DFT results

| Crystal | System | Functional | Remark | ΔG(lower → upper point) at T = 25 °C using the barrier-determining pair from ωB97M-V [kJ mol⁻¹] |
|---|---|---|---|---|
| cleavage of the Si–N bond of the silicon nitride cluster model SiF$_3$-N(SiH$_3$)$_2$ by HCl in aqueous solution | associative reaction path, 1 M etchant as a preformed complex, 3 added explicit waters | B3LYP-D4/C-PCM | this method missed its lab check; ωB97M-V's Si-N barriers are far below those from measured etch rates | 52.2 |
| OH⁻-mediated Ge–O bond scission in the GeO$_2$ model cluster Ge(OH)$_3$-OGeH$_3$ in water | 3 added explicit waters, c(etchant) = 1 mol/L, along the associative path | B3LYP-D4/C-PCM | this method missed its lab check | 31.8 |
| the aqueous cleavage of the Ga-O bond of Ga(OH)2(H2O)-OGa(OH)2(H2O) (a cluster model of Ga2O3) by water (helped by NH3) | 3 further explicit waters, etchant at 1 mol/L, hydrolysis | B3LYP-D4/C-PCM | this method missed its lab check; the metal has fewer neighbors than in many solids, so may react far more easily than its film; the metal may hold too few waters; ωB97M-V's barriers on metals are below measured ones; forms with a further bridge, which can be much lower, were left out | 38.1 |
| HCl-induced splitting of AlF$_2$(H$_2$O)-OAl(OH)$_2$(H$_2$O) (Al$_2$O$_3$ model cluster) at its Al–O bond under aqueous conditions | 3 additional explicit water molecules, 1 M preassociated etchant, incoming ligand binds to the metal first | B3LYP-D4/C-PCM | this method missed its lab check; the metal has fewer neighbors than in many solids, so may react far more easily than its film; the metal may hold too few waters; ωB97M-V's barriers on metals are below measured ones; forms with a further bridge, which can be much lower, were left out | 49.0 |
| aqueous cleavage of the Si-N bond of Si(NH2)2(OH)-NHSiH3 (a cluster model of silicon nitride) by acetic acid | 3 added explicit waters, c(etchant) = 1 mol/L, along the associative path | B3LYP-D4/C-PCM | this method missed its lab check; probably overstates the barrier, as another protonated group would leave first; ωB97M-V's Si-N barriers are far below those from measured etch rates | 68.3 |
| Si–Si bond oxidation in Si(SiH$_3$)$_2$F-SiH$_3$ (Si cluster model) by aqueous HO$_2$⁻ | stepwise oxidative pathway, 1 M etchant, 3 added explicit waters | B3LYP-D4/C-PCM | this method missed its lab check; rough, as its top isn't a saddle | 21.3 |
| the aqueous cleavage of the Sc-O bond of Sc(OH)F(H2O)-OSc(OH)2(H2O) (a cluster model of Sc2O3) by H3PO4 | 3 further explicit waters, etchant at 1 mol/L, a path on which the metal first binds the new group | B3LYP-D4/C-PCM | this method missed its lab check; rough, as its top isn't a saddle; the metal has fewer neighbors than in many solids, so may react far more easily than its film; the metal may hold too few waters; ωB97M-V's barriers on metals are below measured ones; forms with a further bridge, which can be much lower, were left out | 21.0 |
| the aqueous cleavage of the Si-Si bond of Si(SiH3)2F-SiH3 (a cluster model of silicon) by HF | 3 further explicit waters, etchant at 1 mol/L, associative path | B3LYP-D4/C-PCM | this method missed its lab check; the vibrations don't confirm a saddle | 113.1 |
| the aqueous oxidation of the Si-Si bond of SiH-Si under the dimer of a nine-atom cage cut from Si(100) and capped with H (a cluster model of silicon) by HO2⁻ | 3 further explicit waters, etchant at 1 mol/L, multistep oxidation | B3LYP-D4/C-PCM | this method missed its lab check | 50.5 |
| the aqueous oxidation of the Si-Ge bond of SiF3-GeH3 (a cluster model of SiGe) by H2O2 | 3 further explicit waters, etchant at 1 mol/L, multistep oxidation | B3LYP-D4/C-PCM | this method missed its lab check; ωB97M-V's barriers for Ge and SiGe are far above those from measured etch rates | 44.8 |
| aqueous cleavage of the As-O bond of As(OH)2-OAs(OH)2 (a cluster model of the native oxide of a III-V compound of As) by HF2⁻ | with 3 extra water molecules treated explicitly, 1 mol L⁻¹ etchant, direct pathway involving no adduct | B3LYP-D4/C-PCM | this method missed its lab check | 51.5 |
| the aqueous cleavage of the Si-O bond of SiF3-OSO2OH (a cluster model of SiO2 in sulfuric acid) by water (helped by H3PO4) | 3 further explicit waters, etchant at 1 mol/L, associative path | B3LYP-D4/C-PCM | this method missed its lab check; a lower path may exist | 48.4 |
| hydrolysis of the Si–C bond in SiF$_3$-CH$_2$SiH$_3$ (a cluster model of SiC or SiCO) by water in aqueous solution | in neat water with 3 additional explicit waters, associative route | B3LYP-D4/C-PCM | this method missed its lab check | 158.1 |
| Si nitride Si-N bond cleavage by F⁻ (SiF$_3$-NH$_2$ cluster, water as solvent) | 3 added explicit waters, c(etchant) = 1 mol/L, along the associative path | B3LYP-D4/C-PCM | this method missed its lab check; rough, as its top isn't a saddle; ωB97M-V's Si-N barriers are far below those from measured etch rates | 37.3 |
| aqueous-phase reaction in which H$_2$O$_2$ oxidizes the Si-H bond of a Si(GeH$_3$)$_3$-H cluster used to model SiGe | stepwise oxidative pathway, 1 M etchant, 3 added explicit waters | B3LYP-D4/C-PCM | this method missed its lab check | 139.3 |
| splitting of the silicon model compound SiH$_2$(SiH$_3$)-SiH$_3$ at the Si-Si bond by HF in water | with 3 extra water molecules treated explicitly, 1 mol L⁻¹ etchant, direct pathway involving no adduct | B3LYP-D4/C-PCM | this method missed its lab check | 122.1 |
| the aqueous cleavage of the Si-N bond of Si(OH)2-NH in the ring Si(OH)2NH(SiH2NH)2 (a cluster model of silicon nitride) by HF | 3 further explicit waters, etchant at 1 mol/L, associative path | B3LYP-D4/C-PCM | this method missed its lab check; ωB97M-V's Si-N barriers are far below those from measured etch rates | 44.7 |
| aqueous-phase Si–N bond breaking by H3PO4 in silicon nitride modeled by the Si(OH)3-NHSi(OH)3 cluster | associative attack at 1 molar etchant, with 3 more water molecules included explicitly | B3LYP-D4/C-PCM | this method missed its lab check; ωB97M-V's Si-N barriers are far below those from measured etch rates | 21.1 |
| aqueous cleavage of the Zr-O bond of Zr(OH)3-OSi(OH)3 (a cluster model of a silicate of Zr) by acid hydrolysis with H3O⁺ | hydrolysis reaction, 3 additional explicit waters, etchant concentration 1 mol/L | B3LYP-D4/C-PCM | this method missed its lab check; the metal has fewer neighbors than in many solids, so may react far more easily than its film; the metal may hold too few waters; ωB97M-V's barriers on metals are below measured ones; forms with a further bridge, which can be much lower, were left out | 60.7 |
| aqueous cleavage of the B-O bond of [B(OH)3-OSiH3]⁻ (a cluster model of borosilicate glass) by HF with H3O⁺ | 3 further explicit waters, etchant at 1 mol/L, its parts already together, dissociative path | B3LYP-D4/C-PCM | this method missed its lab check | 39.4 |
| OH⁻-mediated Ga–P bond scission in the GaP model cluster Ga(OH)$_2$(H$_2$O)-PH$_2$ in water | 1 further explicit water, etchant at 1 mol/L, hydrolysis | B3LYP-D4/C-PCM | this method missed its lab check; the metal has fewer neighbors than in many solids, so may react far more easily than its film; the metal may hold too few waters; with so few waters the separated reactants lie too high, so the etchant seems too reactive; ωB97M-V's barriers on metals are below measured ones | 118.8 |
| the aqueous cleavage of the Si-C bond of SiF3-CH3 (a cluster model of a low-k organosilicate) by acid hydrolysis with H3O⁺ | 6 further explicit waters, etchant at 1 mol/L, associative path | B3LYP-D4/C-PCM | this method missed its lab check; probably too high, as the hydronium must stay beside the bond | 161.2 |
| the aqueous cleavage of the Sn-O bond of Sn(OH)3-OSn(OH)2CH3 (a cluster model of a tin-oxo resist) by F⁻ | 3 further explicit waters, etchant at 1 mol/L, a path on which the metal first binds the new group | B3LYP-D4/C-PCM | this method missed its lab check; the metal has fewer neighbors than in many solids, so may react far more easily than its film; the metal may hold too few waters; ωB97M-V's barriers on metals are below measured ones; forms with a further bridge, which can be much lower, were left out | 40.3 |
| the aqueous oxidation of the Si-Si bond of SiF-Si under the dimer of a nine-atom cage cut from Si(100) and capped with H (a cluster model of silicon) by H2O2 | 3 further explicit waters, etchant at 1 mol/L, multistep oxidation | B3LYP-D4/C-PCM | this method missed its lab check | 77.4 |
| the aqueous cleavage of the In-N bond of In(OH)2(H2O)-NHIn(OH)2(H2O) (a cluster model of InN) by HF | 3 further explicit waters, etchant at 1 mol/L, a path on which the metal first binds the new group | B3LYP-D4/C-PCM | this method missed its lab check; the metal has fewer neighbors than in many solids, so may react far more easily than its film; the metal may hold too few waters; ωB97M-V's barriers on metals are below measured ones; forms with a further bridge, which can be much lower, were left out | 78.1 |
| cleavage of the Si–O bond by aqueous F⁻ in the Si(OSiH$_3$)$_2$(OH)-OH cluster model of SiO$_2$ | 3 added explicit waters, c(etchant) = 1 mol/L, along the associative path | B3LYP-D4/C-PCM | this method missed its lab check | 97.4 |
| the aqueous cleavage of the Si-H bond of Si(SiH3)3-H (a cluster model of silicon) by HF2⁻ | 3 further explicit waters, etchant at 1 mol/L, associative path | B3LYP-D4/C-PCM | this method missed its lab check | 99.1 |
| tin-oxo resist model compound Sn(OH)$_3$-OSn(OH)$_2$CH$_3$ undergoing Sn–O cleavage by HF in aqueous medium | plus 3 explicit H2O, etchant conc. 1 M, route beginning with attachment of the incoming group to the metal | B3LYP-D4/C-PCM | this method missed its lab check; rough, as its top isn't a saddle; the metal has fewer neighbors than in many solids, so may react far more easily than its film; the metal may hold too few waters; ωB97M-V's barriers on metals are below measured ones; forms with a further bridge, which can be much lower, were left out | 24.5 |
| reaction Si(OH)$_3$-OTi(OH)$_3$ + H2O (aqueous Si–O cleavage, Ti silicate cluster model) | in neat water with 3 additional explicit waters, associative route | B3LYP-D4/C-PCM | this method missed its lab check; the metal has fewer neighbors than in many solids, so may react far more easily than its film; the metal may hold too few waters; forms with a further bridge, which can be much lower, were left out | 60.5 |
| reaction of Ge(OH)$_3$-NH$_2$ (a model cluster for the oxidized germanium nitride surface) with H$_2$O$_2$ in water that breaks the Ge–N bond without O–O cleavage | 3 added explicit waters, c(etchant) = 1 mol/L, along the associative path | B3LYP-D4/C-PCM | this method missed its lab check | 40.8 |
| the aqueous oxidation of the In-P bond of InCl2(H2O)-PH2 (a cluster model of InP) by Br2 | 3 further explicit waters, etchant at 1 mol/L, multistep oxidation | B3LYP-D4/C-PCM | this method missed its lab check; rough, as its top isn't a saddle; the metal has fewer neighbors than in many solids, so may react far more easily than its film; the metal may hold too few waters; ωB97M-V's barriers on metals are below measured ones | 25.5 |
| hydrolysis of the Ge–H bond in the germanium cluster model GeH(GeH$_3$)$_2$–H in aqueous solution | adduct-free direct route in pure H₂O, 6 explicit waters in addition to the reactants | B3LYP-D4/C-PCM | this method missed its lab check; ωB97M-V's barriers for Ge and SiGe are far above those from measured etch rates | 184.0 |